{"compound": "monoclinic Hg2Mg3STe2Se2", "space_group": "Pm, no. 6", "method": "MACE-MPA-0 (machine-learned potential)", "E_form [eV per atom]": -0.72}
{"compound": "Ru4Rh5", "space_group": "I4/mmm", "system": "Pd substituting for Rh (next to 8 Rh and 4 Ru), 1 in 15", "method": "HSE06", "density of electronic states g(E) within roughly 0.4 eV on either side of the Fermi level [states/eV per atom]": 0.696}
{"compound": "triclinic PtFe5", "space_group": "P-1, no. 2", "method": "PBEsol+DMFT", "largest screened d-shell local moment in the paramagnetic phase [Bohr magnetons]": 2.152, "maximum short-time (τ = 0) d-shell moment [Bohr magnetons]": 2.543}
{"compound": "Mo3VSe7Te", "space_group": "Cm", "system": "As substituting for Se (site 3 of 5), 1 in 28", "method": "HSE06+D3(BJ)", "density of electronic states g(E) within roughly 0.4 eV on either side of the Fermi level [states/eV per atom]": 0.269}
{"compound": "trigonal La2Ir", "space_group": "P-3m1, no. 164", "method": "HSE06", "density of electronic states g(E) within roughly 0.4 eV on either side of the Fermi level [states/eV per atom]": 0.629}
{"compound": "RbTlCdSe2", "space_group": "C2/m", "system": "Pb substituting for Tl, 16.7% Pb", "method": "HSE06", "calculated width of the largest electronic gap close to EF [eV]": 1.714, "calculated energy of the lowest unoccupied state relative to the highest occupied state [eV]": 0.000}
{"compound": "monoclinic Zr4BTe4", "space_group": "C2/m, no. 12", "system": "substitutional selenium impurity at the tellurium site (4-fold site), 1 of 12 replaced", "method": "PBEsol", "density of electronic states g(E) within roughly 0.4 eV on either side of the Fermi level [states/eV per atom]": 0.367}
{"compound": "hexagonal LaScCu4", "space_group": "P6/mmm, no. 191", "system": "(10-10) face, 3.7 Å thick film", "method": "PBEsol", "surface energy γ [J m⁻²]": 1.64}
{"compound": "tetragonal AgCuHgSnS4", "space_group": "I-4, no. 82", "system": "substitutional manganese impurity at the copper site, 1 of 8 replaced", "method": "r2SCAN+rVV10", "remark": "doubtful: the moment doesn't fit the electron count, so bands are partly filled on this k-mesh", "calculated energy of the lowest unoccupied state relative to the highest occupied state [eV]": 0.000}
{"compound": "rhombohedral KMg2Cd2As3", "space_group": "R-3m, no. 166", "system": "(11-20) face, 11.0 Å thick film", "method": "r2SCAN", "VBM depth below vacuum [eV]": 4.52}
{"compound": "monoclinic NbCl3I", "space_group": "C2/m, no. 12", "system": "substitutional selenium impurity at the chlorine site (2-fold site), 1 of 18 replaced", "method": "rVV10", "lattice parameter a [Å]": 12.59, "b-axis length [Å]": 7.275, "lattice parameter c [Å]": 8.096, "doped-site bond distance d_avg, averaged over the 2 nearest neighbours [Å]": 2.510, "ΔV/V (per-atom volumes) [%]": 0.336}
{"compound": "VCo3Se4", "space_group": "P-43m", "method": "r2SCAN", "lattice parameter a [Å]": 5.298}
{"compound": "triclinic CdSb6S8I4", "space_group": "P-1, no. 2", "system": "neutral antisite cadmium on the iodine sublattice (3-fold site), 38-atom simulation cell, with respect to the elemental phases", "method": "PBEsol", "defect formation energy [eV]": 2.17}
{"compound": "tetragonal Hf4NiGe", "space_group": "I422, no. 97", "method": "MACE-MPA-0 (machine-learned potential)", "atomic volume [Å3/atom]": 18.8}
{"compound": "monoclinic ScTeSe4", "space_group": "C2/m, no. 12", "system": "nanosheet, 2L", "method": "r2SCAN+rVV10", "calculated band gap [eV]": 0.00}
{"compound": "trigonal Zr3Re8Al", "space_group": "P3m1, no. 156", "method": "LAK", "density of electronic states g(E) within roughly 0.4 eV on either side of the Fermi level [states/eV per atom]": 0.658}
{"compound": "NiBiAsO5", "space_group": "P-1", "method": "PBEsol+DMFT", "largest screened d-shell local moment in the paramagnetic phase [Bohr magnetons]": 1.877, "maximum short-time (τ = 0) d-shell moment [Bohr magnetons]": 1.912}
{"compound": "trigonal Ga2Al2P3Sb", "space_group": "P3m1, no. 156", "system": "neutral antisite aluminum on the antimony sublattice, 32 atoms per supercell", "method": "ωB97X", "remark": "doubtful", "net magnetic moment of the simulation cell (spin only) [Bohr magnetons]": 0.500, "maximum local spin moment [Bohr magnetons]": 0.062}
{"compound": "orthorhombic CuRe2Co3Si3", "space_group": "Amm2, no. 38", "method": "PBEsol", "E_form [eV per atom]": -0.29}
{"compound": "Te4AsP3S2", "space_group": "Cm", "method": "r2SCAN+D3(BJ)", "remark": "doubtful", "energy relative to the composition-weighted average of Te2As2S and Te2P2S in their R-3m forms [meV atom⁻¹]": -18.51}
{"compound": "monoclinic Cr2Rh3Pt4", "space_group": "C2/m, no. 12", "method": "PBEsol", "remark": "not the ground state", "density of electronic states g(E) within roughly 0.2 eV on either side of the Fermi level [states/eV per atom]": 1.207, "DOS spin polarization near EF [%]": 14.13, "maximum local spin moment [Bohr magnetons]": 1.785}
{"compound": "tetragonal Zr2AuAg", "space_group": "P4/mmm, no. 123", "system": "neutral zirconium-site vacancy, 32 atoms per supercell", "method": "r2SCAN+SOC", "density of electronic states g(E) within roughly 0.4 eV on either side of the Fermi level [states/eV per atom]": 1.008}
{"compound": "Rb3RhCl2F4", "space_group": "C2/m", "method": "PBEsol", "remark": "doubtful", "me* [mₑ]": 3.46}
{"compound": "monoclinic Na2ZnPH", "space_group": "P21/m, no. 11", "system": "(100) face, 12.0 Å thick film", "method": "HSE06", "distance between the top and bottom atomic planes of the slab [Å]": 10.56, "closest atom–atom distance [Å]": 1.735}